Computed values

Compound & Case & Functional & Remark & Bond dissociation energy at 0 K [eV] \\
\hline
reaction RuCl(CO)(g) → Ru(CO)(g) + Cl(g) & - & B2GP-PLYP-D3(BJ)//ωB97X-D3(BJ) & not checked against measurements; a ground state's spin is unsure & 3.45 \\
gas-phase dissociation GaMe(OEt) → Ga(OEt) + CH3 & - & B2GP-PLYP-D3(BJ)//ωB97X-D3(BJ) & not checked against measurements & 0.86 \\
gas-phase dissociation W(NtBu) → W + NtBu & - & CCSD(T)//ωB97X-D3(BJ) & not checked against measurements; some of this molecule's thresholds have a large triples correction; a ground state's spin is unsure & 5.57 \\
gas-phase dissociation InH2Ph → InHPh + H & - & ωB97M-V//ωB97X-D3(BJ) & not checked against measurements & 3.09 \\
the gas-phase dissociation SeCl(NEtMe) → SeCl + NEtMe & - & PBE0-D3(BJ)//ωB97X-D3(BJ) & not checked against measurements & 2.26 \\
SbH$_2$(SiH$_3$) → SbH$_2$ + SiH$_3$ (gas phase) & - & B2GP-PLYP-D3(BJ)//ωB97X-D3(BJ) & not checked against measurements & 2.44 \\
gas-phase dissociation SnEt2Cl2 → SnEtCl2 + C2H5 & - & r2SCAN-D4//ωB97X-D3(BJ) & not checked against measurements & 2.35 \\
reaction GaH$_3$(C$_2$H$_4$)(g) → GaH$_2$(C$_2$H$_4$)(g) + H(g) & - & PBE0-D3(BJ)//ωB97X-D3(BJ) & not checked against measurements & 2.74 \\
gas-phase dissociation GeMeI → GeI + CH3 & - & PBE0-D3(BJ)//ωB97X-D3(BJ) & not checked against measurements & 2.57 \\
gas-phase dissociation Ge(CH2tBu)Cl3 → Ge(CH2tBu)Cl2 + Cl & - & PBE0-D3(BJ)//ωB97X-D3(BJ) & not checked against measurements & 3.90 \\
reaction VCl$_3$I(g) → VCl$_3$(g) + I(g) & - & ωB97M-V//ωB97X-D3(BJ) & not checked against measurements; unsure, as CCSD(T) disagrees & 1.35 \\
the gas-phase dissociation WCl5(NCMe) → WCl4(NCMe) + Cl & NCMe: acetonitrile & r2SCAN-D4//ωB97X-D3(BJ) & not checked against measurements & 2.77 \\
gas-phase dissociation SiF3(dmp) → SiF3 + dmp & dmp: 3-dimethylaminopropyl & ωB97M-V//ωB97X-D3(BJ) & not checked against measurements & 4.50 \\
gas-phase dissociation AsCl2(NHMe) → AsCl(NHMe) + Cl & - & CCSD(T)//ωB97X-D3(BJ) & not checked against measurements & 3.32 \\
the gas-phase dissociation Ru(CO)4(CNMe) → Ru(CO)4 + CNMe & CNMe: methyl isocyanide & B2GP-PLYP-D3(BJ)//ωB97X-D3(BJ) & not checked against measurements & 1.76 \\
gas-phase dissociation GeH2(tBu) → GeH2 + tBu & - & CCSD(T)//ωB97X-D3(BJ) & not checked against measurements & 1.87 \\
gas-phase dissociation Si(O)MeCl → Si(O)Me + Cl & - & B2GP-PLYP-D3(BJ)//ωB97X-D3(BJ) & not checked against measurements & 4.50 \\
reaction HSO$_2$(g) → S(O)H(g) + O(g) & - & r2SCAN-D4//ωB97X-D3(BJ) & not checked against measurements & 4.02 \\
gas-phase dissociation InMe3(OMe2) → InMe2(OMe2) + CH3 & - & ωB97M-V//ωB97X-D3(BJ) & not checked against measurements & 2.86 \\
gas-phase dissociation CH3C≡CH → CH2C≡CH + H & parent molecule: propyne & r2SCAN-D4//ωB97X-D3(BJ) & not checked against measurements & 3.55 \\
the gas-phase dissociation Co(SiCl3)(CO)4 → Co(CO)4 + SiCl3 & - & B2GP-PLYP-D3(BJ)//ωB97X-D3(BJ) & not checked against measurements; the double hybrid and the other functionals disagree; spin-contaminated & 4.38 \\
reaction WFCl(g) → WCl(g) + F(g) & - & PBE0-D3(BJ)//ωB97X-D3(BJ) & not checked against measurements; includes a large, rough spin-orbit shift; a ground state's spin is unsure & 5.64 \\
BCl(OH$_2$) → BCl + H$_2$O (gas phase) & - & r2SCAN-D4//ωB97X-D3(BJ) & not checked against measurements & 0.12 \\
reaction PHBr$_2$(g) → PHBr(g) + Br(g) & - & ωB97M-V//ωB97X-D3(BJ) & not checked against measurements & 2.64 \\